Simulation summary

Calculations on K3AgCo2Cl8 (P-3m1) with HSE yield a calculated Eg of 3.96 eV.
Calculations on BaZnSbI (R-3m) with r²SCAN+rVV10 yield a calculated Eg of 0.00 eV.
Calculations on NbCoNi4 (F-43m) with r²SCAN yield a calculated Eg of 0.00 eV.
With HSE, we obtain for RaSbO2I (Cmcm) a calculated Eg of 3.42 eV.
Calculations on vanadium disulfide (P63/mmc) with HSE yield a calculated Eg of 0.00 eV.
Calculations on Rb3NbF8 (P63mc) with HSE yield a calculated Eg of 5.01 eV.
Calculations on NASICON-type KSn2(PO4)3 with HSE yield a calculated Eg of 5.80 eV.
With r²SCAN+rVV10, we obtain for KTl3Pu2Se6 (C2/m) a calculated Eg of 0.15 eV.
With HSE, we obtain for tungsten ditelluride (P-6m2) a calculated Eg of 1.31 eV. When WTe2 (1T', 6-layer polytype) is measured, the band gap is 0.06 eV (quantum spin Hall monolayer on bilayer graphene/6H-SiC, ARPES).
With HSE, we obtain for K2ZnSnTe4 (I-42m) a calculated Eg of 1.28 eV.
Calculations on ScPS (Pnma) with r²SCAN yield a calculated Eg of 0.00 eV.
Calculations on arsenic pentafluoride (P63/mmc) with HSE yield a calculated Eg of 7.60 eV.